ilmenite nickel titanium oxide was studied in r²SCAN+DMFT at 600 K with no U on the anions, where its optical absorption edge of the insulator at α = 5 μm⁻¹ from dynamical mean-field theory equals 3.2 eV, its DMFT solar absorptance of a 200 nm film equals 4 %, its absorption coefficient at a wavelength of 633 nm from dynamical mean-field theory equals 0.0 per μm, its DMFT reflectance at 633 nm equals 17 % and its PM-state gap in the DMFT optical-response calculation equals 3.1 eV.
MgFe2PdO6 [R3] was studied in PBEsol+DMFT at 600 K with no U on the anions, where its optical absorption edge of the insulator at α = 5 μm⁻¹ from dynamical mean-field theory equals 0.8 eV, its absorption coefficient at a wavelength of 633 nm from dynamical mean-field theory equals 13.2 per μm, its DMFT reflectance at 633 nm equals 15 %, its PM-state gap in the DMFT optical-response calculation equals 0.7 eV and its DMFT solar absorptance of a 200 nm film equals 89 %.
Within r²SCAN+DMFT at 600 K with no U on the anions, LaMoO3 [R-3, #148] is found to have an optical absorption edge of the insulator at α = 5 μm⁻¹ from dynamical mean-field theory of 1.8 eV, a DMFT solar absorptance of a 200 nm film of 49 %, an absorption coefficient at a wavelength of 633 nm from dynamical mean-field theory of 6.1 per μm, a DMFT reflectance at 633 nm of 19 % and a PM-state gap in the DMFT optical-response calculation of 1.3 eV.
Within r²SCAN+DMFT at 600 K with no U on the anions, CuCrS2 (copper chromium disulfide) [R-3m, #166] is found to have an optical absorption edge of the insulator at α = 5 μm⁻¹ from dynamical mean-field theory of 1.4 eV, a DMFT solar absorptance of an insulating film 200 nm thick of 69 %, an absorption coefficient at a wavelength of 633 nm from dynamical mean-field theory of 20.9 per μm and a DMFT reflectance at 633 nm of 35 %.
Within r²SCAN+DMFT at 600 K with no U on the anions, CaTi4O8 [P-1, #2] is found to have an optical absorption edge of the insulator at α = 5 μm⁻¹ from dynamical mean-field theory of 1.7 eV, a DMFT solar absorptance of an insulating film 200 nm thick of 41 %, an absorption coefficient at a wavelength of 633 nm from dynamical mean-field theory of 5.2 per μm and a DMFT reflectance at 633 nm of 11 %.
Within PBEsol+DMFT at 600 K with no U on the anions, Ba2Mn2TiSi2O9(PO4) [P-1, #2] is found to have an optical absorption edge of the insulator at α = 5 μm⁻¹ from dynamical mean-field theory of 3.2 eV, an absorption coefficient at a wavelength of 633 nm from dynamical mean-field theory of 0.4 per μm, a DMFT reflectance at 633 nm of 12 %, a PM-state gap in the DMFT optical-response calculation of 1.6 eV and a DMFT solar absorptance of an insulating film 200 nm thick of 12 %.
Within r²SCAN+DMFT at 600 K with no U on the anions, Ni7GeO12 [C2, #5] is found to have an optical absorption edge of the insulator at α = 5 μm⁻¹ from dynamical mean-field theory of 0.7 eV, a DMFT solar absorptance of a 200 nm film of 94 %, an absorption coefficient at a wavelength of 633 nm from dynamical mean-field theory of 20.7 per μm and a DMFT reflectance at 633 nm of 26 %.
Nb6V3O11 [P1, #1] was studied in r²SCAN+DMFT at 600 K with no U on the anions, where its optical absorption edge of the insulator at α = 5 μm⁻¹ from dynamical mean-field theory equals 1.4 eV, its DMFT solar absorptance of an insulating film 200 nm thick equals 70 %, its absorption coefficient at a wavelength of 633 nm from dynamical mean-field theory equals 18.2 per μm and its DMFT reflectance at 633 nm equals 37 %.
Within r²SCAN+DMFT at 600 K with no U on the anions, VWO4 [I4_1md, #109] is found to have an optical absorption edge of the insulator at α = 5 μm⁻¹ from dynamical mean-field theory of 1.1 eV, a DMFT solar absorptance of a 200 nm film of 78 %, an absorption coefficient at a wavelength of 633 nm from dynamical mean-field theory of 18.8 per μm and a DMFT reflectance at 633 nm of 22 %.
Cu2NiTiO4 [P2/c, #13] was studied in r²SCAN+DMFT at 600 K with no U on the anions, where its optical absorption edge of the insulator at α = 5 μm⁻¹ from dynamical mean-field theory equals 1.9 eV, its DMFT solar absorptance of a 200 nm film equals 45 %, its absorption coefficient at a wavelength of 633 nm from dynamical mean-field theory equals 6.7 per μm, its DMFT reflectance at 633 nm equals 27 % and its PM-state gap in the DMFT optical-response calculation equals 1.5 eV.
NiO (nickel monoxide) [Fm-3m, #225] was studied in r²SCAN+DMFT at 600 K with no U on the anions, where its optical absorption edge of the insulator at α = 5 μm⁻¹ from dynamical mean-field theory equals 4.4 eV, its DMFT solar absorptance of a 200 nm film equals 0.0 %, its absorption coefficient at a wavelength of 633 nm from dynamical mean-field theory equals 0.0 per μm, its DMFT reflectance at 633 nm equals 11 % and its PM-state gap in the DMFT optical-response calculation equals 3.0 eV. When NiO (Fm-3m) is measured, the band gap is 3.7 eV (rock salt).